Task: estimate the DFT-PBEsol result for cubic quadruple perovskite Mn₇O₁₂Sr (-3% biaxial strain in (001), no Poisson relaxation) (remark: doubtful: two programs disagree under PBEsol).
Answer: net moment 1.20 μB per atom